Computed values

gaseous InH(OH)2, name: hydridodihydroxoindium | ωB97M-V//ωB97X-D3(BJ) | O 2p contribution to the orbital from which the electron is removed in vertical ionisation: 98 % | root-mean-square (RMS) radius of the orbital from which the electron is removed in vertical ionization: 1.8 angstrom
SiHCl3 on Si-terminated tetragonal WSi2(112) | RPBE//rev-vdW-DF2 (remark: the same calculation in rev-vdW-DF2 missed its lab check) | Ead (negative = bound): 0.22 eV | formation energy taking HCl(g), SiH4(g) and H2(g) as reference states: -1.92 eV